Calculated properties

the gas-phase abstraction SiH(N(CH3)2)3 + OH → SiH(N(CH2)(CH3))(N(CH3)2)2 + H2O / ωB97X-D3(BJ) / O-H distance (new bond in the second product) 0.96 Å / O-H Mayer bond order (new bond in the second product) 1.00 / Hirshfeld charge on the O in the second product -0.33 e
gas-phase abstraction Rh(EtCp)(cod) + OH → Rh(cyclo[CH2CH2CHCHCH2CHCHCH])(EtCp) + H2O, cod: 1,5-cyclooctadiene / ωB97X-D3(BJ) / O-H distance (new bond in the second product) 0.96 Å / O-H Mayer bond order (new bond in the second product) 1.00 / Hirshfeld charge on the O in the second product -0.33 e